Computed values

At the r²SCAN+rVV10 level, PH3 on clean β-Mo2N(001) (undissociated, 0.69 molecules/nm²) (remark: the surface is metastable, as it has a lower form; at best metastable, as a reacted form is lower in r2SCAN+rVV10) shows a shortest adsorbate–surface P–Mo distance of 2.48 Å and a largest change in d(P–H) from the free to the adsorbed molecule of -0.006 Å. According to rev-vdW-DF2, atomic P adsorbate/Mo(321) system has a shortest P-Mo distance (adsorbate P, surface Mo) of 2.47 Å.